Within r²SCAN+rVV10, Rb5KF5 (space group C2/m) is found to have a closest K–F contact distance of 2.68 Å and a closest Rb–F contact distance of 2.75 Å.

Within r²SCAN+U, Ca2ScCrO6 (space group P21/c, no. 14) is found to have a closest Cr–O contact distance of 1.82 Å, a closest Sc–O contact distance of 2.06 Å and a closest Ca–O contact distance of 2.33 Å.